Simulation summary

| formula | symmetry | functional | effective density of valence states at 300 K [per cm³] | distance to the next valence band of its spin [eV] |
|---|---|---|---|---|
| CuCdCl$_{4}$·4H$_{2}$O | P$\bar{1}$, triclinic | r2SCAN+rVV10 | 3.7e+20 | 0.16 |